{"formula": "MgO", "sg": "Fm-3m", "case": "Sn on Mg's site, charge +2", "xc": "hybrid DFT (HSE06)", "distance between Sn and its 6 nearest O neighbours [Å]": 2.06, "Sn–O bond-stretching force constant (6 nearest O neighbours) [eV/Å²]": 8.5}
{"formula": "monoclinic HfO2", "sg": "P21/c", "case": "Sn on Hf's site, charge -2", "xc": "DFT (PBEsol)", "nearest-neighbor Sn–O distance [Å]": 2.13, "radial force constant of the shortest Sn–O pair [eV/Å²]": 5.4, "separation of tin from its 2nd nearest neighbouring oxygen atom [Å]": 2.16, "k_stretch(Sn–O) for the 2nd closest O atom to Sn [eV/Å²]": 3.9, "Sn–O distance (3rd nearest O atom) [Å]": 2.29, "spring constant for stretching between tin and the 3rd closest oxygen atom [eV/Å²]": 1.5}